Simulation summary

Within r2SCAN+rVV10, MoO3-II (P21/m) is found to have a density of 4.84 g/cm³, an energy above competing phases of 24 meV/atom and a cohesive energy of 5.71 eV/atom. In experiments on MoO3 (orthorhombic, Pnma), the density is 4.6 g/cm³ and the cohesive energy is 2136 kJ/mol (atomization energy at 0 K).

Within PBE, LiIr (P-6m2, No. 187) is found to have a density of 12.22 g/cm³, a cohesive energy of 4.72 eV/atom and a states at Fermi level of 0.58 per eV per atom.

Within r2SCAN, sinhalite (MgAlBO4) is found to have a density of 3.47 g/cm³, an energy above competing phases of -8 meV/atom and a cohesive energy of 6.28 eV/atom. As measured, it has a density of 3.48 g/cm³ (sinhalite, specific gravity).

La5Ni2Ir3 (Immm, No. 71) was studied in r2SCAN+rVV10, where its density equals 9.61 g/cm³, its energy above competing phases equals 38 meV/atom, its cohesive energy equals 5.93 eV/atom and its states at Fermi level equals 0.57 per eV per atom.

Within r2SCAN, CaRuP (P4/nmm) is found to have a density of 5.16 g/cm³, an energy above competing phases of 65 meV/atom, a cohesive energy of 4.84 eV/atom and a states at Fermi level of 0.69 per eV per atom.

Within rev-vdW-DF2, LaTeI (Pmmn, No. 59) is found to have a density of 5.11 g/cm³ and an energy above competing phases of 88 meV/atom.

Within r2SCAN, MgSb2O6 (P-31m) is found to have a density of 5.75 g/cm³, an energy above competing phases of 72 meV/atom and a cohesive energy of 4.53 eV/atom. When MgSb2O6 (bystromite, P42/mnm) is measured, the density is 5.7 g/cm³.

Within r2SCAN+rVV10, Cd2Al3 (P-3m1, No. 164) is found to have a density of 5.53 g/cm³, a cohesive energy of 2.69 eV/atom and a states at Fermi level of 0.409 per eV per atom.

HeMg12 (P-31m, No. 162) was studied in r2SCAN, where its density equals 1.72 g/cm³, its cohesive energy equals 1.41 eV/atom and its states at Fermi level equals 0.374 per eV per atom.

Within r2SCAN+rVV10, ScZr2Po4Te2 (P2/m, No. 10) is found to have a density of 7.56 g/cm³, an energy above competing phases of 37 meV/atom, a cohesive energy of 4.33 eV/atom and a states at Fermi level of 0.28 per eV per atom.

Within r2SCAN, KCd2IO6 (R3, No. 146) is found to have a density of 5.65 g/cm³, an energy above competing phases of -4 meV/atom and a cohesive energy of 3.16 eV/atom.

ordered LuOI0.5Cl0.5 (P4mm, No. 99) was studied in r2SCAN+rVV10, where its density equals 7.62 g/cm³, its energy above competing phases equals 44 meV/atom and its cohesive energy equals 6.10 eV/atom.